{"formula": "aqueous [TiOCl2(OH)(H2O)2]⁻", "case": "octahedral, singlet", "xc": "B3LYP-D4/C-PCM with 12 explicit outer waters", "⟨d(Ti–Cl)⟩ [Å]": 2.481, "average Ti–O(oxo) bond length [Å]": 1.657, "mean Ti–O(hydroxo) distance [Å]": 1.873, "d_avg(Ti–OH₂) [Å]": 2.373, "no. of H-bonds donated to outer H₂O": 5, "number of H-bonds accepted from outer-shell waters": 7}